Computed values

- Al1 Sc1 (space group Pm$\bar{3}$m), Zr diffusion by exchange with a vacancy, Sc-site substitutional–vacancy pair, vacancy also on the Sc site: optB86b-vdW on r²SCAN geometries (remark: the same calculation in r2SCAN missed its lab check; the whole cell distorts, so it may depend on the cell's size) activation energy of diffusion at a fixed vacancy concentration 1.49 eV
- non-crystalline Na$_2$Si$_2$O$_5$, reaction Na-O + NH3 → Na-NH2 + H-O of one molecule with one Na-O bond, single typical site, bond length 2.24 Å, first shell of target Na: 5 O, of leaving O: 1 Si and 3 Na, angles to the bond at O: 86°, 116°, 120°: PBE0-D3(BJ) on r²SCAN+rVV10 geometries (remark: not checked against measurements; a learned potential made the glass; other bonds change too; the search is unsure in glasses with a metal; includes a lasting rearrangement of the glass) pre-reaction complex (PRC) formation energy from the free gas molecule and the empty glass host 0.07 eV
- wurtzite GaN (space group P63mc), K on Ga's site, charge +1, spin 3/2, about Cs symmetry, nucleus: Ga with 4 N at 1.93 to 1.95 Å, 1.95 Å from the atom with the most spin: r²SCAN on HSE06 geometries (remark: a state with opposed spins is lower; the ground state is unsure; the isotropic part lacks core polarization; in a test radical the isotropic part was over 25% off the all-electron value) Fermi contact term for ⁶⁹Ga -29.5 MHz, dipolar hyperfine coupling T(⁶⁹Ga) (A∥ = A$_{iso}$ + 2T) -0.59 MHz
- SiH$_4$(a) → SiH$_3$(a) + H(a) on Si-terminated NbSi$_2$(10$\bar{1}$2) predosed to a coverage of 6.5 Br atoms/nm², lateral cell area: 1.53 nm²: optB88-vdW//rev-vdW-DF2 (remark: the same calculation in rev-vdW-DF2 missed its lab check on clean surfaces' barriers; the surface itself rearranges; it binds differently on the clean surface) transition-state destabilization relative to the clean surface, both energies referenced to the gas (positive = less stable) 1.16 eV
- TiBr$_4$(a) → TiBr$_3$(a) + Br(a) on Al-terminated Al$_3$Ti(110) predosed to a coverage of 17.1 H atoms/nm², lateral cell area: 1.4 nm²: optB88-vdW//rev-vdW-DF2 (remark: the same calculation in rev-vdW-DF2 missed its lab check on clean surfaces' barriers; the layer rearranges into a higher form than its reference, and a lower one may exist; the search may have missed a lower arrangement of the layer; any barrier to entering the layer is left out) TS energy vs. gas-phase reactant -0.86 eV
- 1L MoS$_2$ with a top-layer S vacancy concentration of 1/16, etch step CH3F(g) → CH3 (near the surface, with no covalent bond to it) + F (on 2 Mo) (CH3F breaking its C-F bond), 1.40 nm² slab model: r²SCAN+rVV10 (remark: charges from the smooth valence density) sum of the Bader charges of the atoms from the gas phase at the TS -0.32 e, total Bader charge of the gas-derived atoms in the adsorbed product state -0.69 e
- rutile (TiO$_2$), Os dopant on a Ti site (OsTi), charge +2, spin 1, about C2h symmetry, nucleus: Ti with 6 O at 1.90 to 2.10 Å, 3.65 Å from the atom with the most spin, mean of 2 alike: r²SCAN on HSE06 geometries (remark: not checked against measurements; the sign means little, as η is near 1) ⁴⁷Ti QCC -22.2 MHz
- 3C-SiC, Al dopant on a Si site paired with a vacant C site (AlSi–VC), 3C polytype, charge 0, spin 1/2, about Cs symmetry, nucleus: C with 4 Si at 1.86 to 1.89 Å, 4.88 Å from the atom with the most spin, mean of 2 alike: DFT-HSE06 isotropic HFCC for ¹³C 24.4 MHz, ¹³C anisotropic hyperfine parameter b (A∥ = a + 2b) 3.53 MHz, local spin population from Voronoi analysis 0.037 electrons, atomic s spin population ρ$_s$ (PAW sphere) 0.004 electrons, N$_p$↑ − N$_p$↓ in the atom's PAW sphere 0.018 electrons
- gas-phase ion-pair formation e⁻ + RhCp(CO)(thf) → Rh(CO)(thf)⁺ + Cp⁻ + e⁻, thf: tetrahydrofuran: PBE0-D3(BJ)//ωB97X-D3(BJ) (remark: not checked against measurements; a ground state's spin is unsure) thermodynamic threshold energy at 0 K 7.70 eV
- amorphous Ga-Zn-O with Ga:Zn = 1:1, O atom (bonded to 1 Ga and 2 Zn; to 2 Ga and 2 Zn without the defect; 3.69 Å from the defect) at interstitial H (charge +1; as a hydroxyl; nearest metals Ga at 2.3 Å, Ga at 2.3 Å, Zn at 2.4 Å, Ga at 2.7 Å and Zn at 3.0 Å): DFT-r2SCAN (remark: not checked against measurements; a learned potential made the glass; includes a lasting rearrangement of the glass; without the cell's charged background, about 0.2 eV higher per unit of positive charge; with the core hole its sign may differ) initial-state contribution to the O 1s binding energy shift from the average over O atoms in the defect-free film 0.46 eV, initial-state O 1s core-level shift (CLS) from the same atom's binding energy in the pristine structure -0.09 eV
- the aqueous conversion of [Pb(HPO4)(H2O)4] (roughly square pyramidal, singlet, ligand bound by 1 phosphoryl O, protonated at phosphoryl O) to [Pb(HPO4)(H2O)2] (trigonal pyramidal, singlet, ligand bound by 1 phosphoryl O, protonated at phosphoryl O), balanced by liquid water; ligand, in any protonation state: phosphate: PBE0-D3(BJ)/SMD//B3LYP-D4 with no outer waters (remark: not checked against measurements) ΔG°(25 °C) -20.5 kJ/mol
- the aqueous cleavage of the Si-O bond of SiH2(GeH3)-OH (a cluster model of SiGe) by HF2⁻, 3 further explicit waters, etchant at 1 mol/L, associative path: ωB97M-V/SMD//B3LYP-D4 (remark: this method missed its lab check; the change with temperature is unreliable; rough, as its top isn't a saddle) Gibbs free energy barrier at 80 °C (largest rise from the reactants or any preceding minimum) 61.6 kJ/mol, log₁₀(k$_{TST}$/s⁻¹) per bond (80 °C, [etchant] = 1 M) 3.7
- tetragonal P42/nmc ZrO$_2$ with Sr and Ta substituting 3.12% and 6.25% of the cations, respectively, fully relaxed, single Zr$_{29}$Ta$_2$SrO$_{64}$ SQS: HSE06 on r²SCAN+rVV10 geometries (remark: the same calculation in r2SCAN+rVV10 missed its lab check) energy relative to the polar o-phase (Pca2_1) 25.3 meV per formula unit
- clean NiSi(010) (Pnma setting, b the shortest axis), Si atom (bonded to 4 I, and to Si of the surface) of intact adsorbed SiI4, surface concentration Γ = 0.89 nm⁻²: r²SCAN+rVV10 (remark: the thin slab distorts; the surface is metastable, as it has a lower form; partly dissociated, with a bond stretched by over 18%; at best metastable, as a reacted form is lower) shortest Si–I bond 2.48 Å, max. Si-I bond distance 2.88 Å, Si–Si(surface) bond distance 2.43 Å, z − z(top heavy atom of the adsorbate-free surface) 2.3 Å
- amorphous In-Zn-O with In:Zn = 1:3, In atom (neighbours O at 2.07, 2.22, 2.27, 2.27 and 2.37 Å; H at 1.73 Å; nearest metal Zn at 2.90 Å; 1.73 Å from the defect) at an O vacancy with one H 3.4 Å away (charge -1; as H on metal; the missing O was bonded to 3 In and 1 Zn; the metals nearest to the vacant site are In at 1.7 Å, Zn at 2.0 Å, Zn at 2.2 Å, Zn at 2.7 Å and Zn at 3.0 Å): LAK on r²SCAN geometries (remark: such values missed their lab check, which had only other elements; a learned potential made the glass; it may ionize in a larger cell; metals trap two of the electrons, and in HSE06 such forms are almost never as stable as charge +1) quadrupole coupling constant C_Q of ¹¹⁵In -421 MHz, EFG tensor asymmetry 0.07
- bare Re(0001) surface, ordered monolayer of the phosphonic acid C4H11O3P (R-PO(OH)2 → RPO3H* + ½ H2, R = butyl), areal density 5.08 nm⁻², 1-molecule supercell: BEEF-vdW on rev-vdW-DF2 geometries (remark: this kind of calculation missed its lab check; such changes were mostly too negative) work function shift relative to the uncoated surface -2.59 eV
- hydroxylated wurtzite ZnO(0001), with 5.6 bridging OH per nm², O atom (in HOZn; bonded to H and Zn, and to Zn of the surface) of the adsorbed product of the step O-ZnMe* + H2O → O-Zn(OH)* + CH4 (earlier: ZnMe2 binds at O-H and loses Me as CH4), coverage 0.92 per nm²: PBEsol ΔSCF on r²SCAN+rVV10 geometries (remark: not checked against measurements; the slab has an unscreened polarization field; the product may have lower forms) XPS chemical shift of O 1s vs. O bonded to 2 H in H$_2$O(g) -5.18 eV
- O diffusion in Ir toward the stepped (211) surface, initial state: most stable site 2.15–4.3 Å deep, final state: most stable subsurface site down to 2.15 Å, moving atom: the most weakly adsorbed of 11 O per cell (15.1 nm⁻²), others remain adsorbed: BEEF-vdW + harmonic transition-state theory on rescaled rev-vdW-DF2 geometries and vibrations (remark: not checked against measurements) decimal logarithm of the rate constant k in reciprocal seconds at 200 °C -2.9, decimal logarithm of the rate constant k in reciprocal seconds at 300 °C 0.0, decimal logarithm of the rate constant k in reciprocal seconds at 400 °C 2.0
- additional F atom in a-Ta$_{50}$N$_{32}$O$_{18}$, individual cell, highest-lying saddle on the easiest path for long-range transport, local environment: Ta at 2.00, 2.12, 2.19 Å: DFT-r2SCAN (remark: a learned potential made the glass; no mode is imaginary here, as the unstable one also moves the host) fluorine vibrational wavenumber in the fixed host (lowest of three modes) 154 cm-1, frequency of the second-lowest of the three fluorine vibrational modes with the host held fixed 382 cm-1, F vibrational frequency (frozen host, highest of three modes) 584 cm-1
- CHCHCCHCHCHC* fragmentation step giving CCHCHCHC* + C$_2$H$_2$* on an Pt(111) slab: harmonic transition-state theory on r²SCAN+rVV10//rev-vdW-DF2 (remark: the same calculation in rev-vdW-DF2 missed its lab check on barriers) base-10 logarithm of the forward reaction rate constant in s⁻¹ at 200 °C -1.1, base-10 logarithm of the forward reaction rate constant in s⁻¹ at 300 °C 1.6, base-10 logarithm of the forward reaction rate constant in s⁻¹ at 400 °C 3.5, log10 of the reverse rate constant in s⁻¹ at 300 °C, per site at unit coverages 0.5
- NiSi2 (space group Fm-3m), O trapped at a vacancy of Ni, O next to 2 Si: r²SCAN+rVV10 on rescaled r²SCAN geometries (remark: not checked against measurements) vacancy trapping energy of interstitial oxygen neglecting zero-point energy (positive when trapping is favorable) 1.11 eV, zero-point-corrected vacancy binding energy E$_{bind}$ of interstitial O (ZPE from r2SCAN, positive when binding is favorable) 1.12 eV
- Sn/Ta(110) (single adatom): r²SCAN+rVV10 shortest interatomic distance to Ta at the equilibrium adsorption site (lowest in energy) 2.80 Å, vertical distance above the outermost atom of the clean surface, at the minimum-energy site 2.19 Å, Bader charge q in the most favorable site -0.37 e, adatom local spin magnetic moment, magnitude, by Hirshfeld analysis at the energetically most favourable site 0.00 Bohr magnetons
- fcc Al Σ11 (113)[1$\bar{1}$0] symmetric tilt GB with Mg at the boundary, sitting substitutionally on Al positions, solute excess counted as 2.52 solute atoms per nm²: PBEsol + Landauer transport (remark: the same calculation in r2SCAN missed its lab check on pure metals' clean boundaries; may not be converged) increase in resistance-area product over the clean boundary 0.046 fΩ m², area-normalized resistance 0.336 fΩ m², mean electron reflection probability 33.8 %, area-normalized Landauer conductance 1.004 ×10¹⁵ S/m²
- Al,W:HfO$_2$, orthorhombic Pbcn, 12.5% Al + 6.25% W on cation sites, fully relaxed, single Hf$_{26}$Al$_4$W$_2$O$_{64}$ SQS: r²SCAN+rVV10 volume per cation site 35.04 Å^3